{"formula": "Cr2SbAsO6", "sg": "R3", "case": "pair: As Sb", "xc": "PET-OMATPES scaled to r2SCAN+rVV10, in a cluster expansion on structures that the potential relaxed and DFT didn't", "order–disorder transition temperature from an MLIP-based cluster expansion scaled to DFT [K]": 462, "onset temperature of the fully disordered phase (DFT-scaled ML-potential cluster expansion) [K]": 480, "degree of antisite disorder at T = 1000 K from an ML-potential cluster expansion rescaled to DFT [%]": 50, "chemical ordering energy from a cluster expansion fitted to a machine-learning potential and rescaled to DFT [meV/atom]": 6}
{"formula": "LiMnO2", "sg": "P21/c", "case": "pair: Li Mn", "xc": "PET-OMATPES scaled to PBEsol, in a cluster expansion on structures that the potential relaxed and DFT didn't", "order–disorder transition temperature from an MLIP-based cluster expansion scaled to DFT [K]": 1458, "onset temperature of the fully disordered phase (DFT-scaled ML-potential cluster expansion) [K]": 1484, "degree of antisite disorder at T = 1000 K from an ML-potential cluster expansion rescaled to DFT [%]": 0.5, "chemical ordering energy from a cluster expansion fitted to a machine-learning potential and rescaled to DFT [meV/atom]": 59}